compound, space group, method, absorptive part of the interband relative permittivity at 0.5 eV, absorptive part of the interband relative permittivity at 0.75 eV, absorptive part of the interband relative permittivity at 1 eV, absorptive part of the interband relative permittivity at 1.25 eV, absorptive part of the interband relative permittivity at 1.5 eV, absorptive part of the interband relative permittivity at 2 eV
Hf4AlSi, I422, r2SCAN, 65, 30, 28, 23, 18, 16